Compound, Case, Theory, Remark, Result
InGaZnO4 (amorphous), "Ga atom (bonded to 4 O; 3.72 Å from the defect) at an O vacancy (charge 0; the missing O was bonded to 2 In and 1 Ga; nearest metals In at 1.4 Å, Ga at 1.7 Å, In at 2.2 Å, Ga at 3.7 Å and Ga at 3.7 Å)", r²SCAN, such values missed their lab check; a learned potential made the glass, C_Q (e²qQ/h) of ⁷¹Ga 9.4 MHz; asymmetry parameter η of the electric field gradient tensor 0.89
OH-terminated α-cristobalite SiO2(101) with 4.9 single Si-OH groups per nm², "band of the Si-O stretch of O bonded to Hf and Si (mixed with the Hf-O stretch of O bonded to Hf and Si; one mode per cell) at the reacting site before the step Hf-O-H* + SiH3(NiPr2) → Hf-O-SiH3* + HNiPr2 (earlier: HfCl4 binds at O-H and loses Cl as HCl, then H2O replaces the grafted group's Cl with OH, releasing HCl (three times)), 1.6 nm² cell", PBEsol, -, mean bond distance of the stretching bonds 1.619 Å
hydroxylated (-111) surface of monoclinic HfO2 with 2.3 terminal and 2.3 bridging OH groups per nm², "Cl atom (in Cl3Ti; bonded to Ti) of the adsorbed product of the step O-H* + TiCl4 → O-TiCl3* + HCl, coverage 0.76 per nm²", PBEsol ΔSCF on r²SCAN+rVV10 geometries, "its lab check passed, but had no case like this; the product may have lower forms", Cl 2p3/2 XPS binding energy referred to the vacuum level of the surface before adsorption and calibrated to a single measured peak 203.25 eV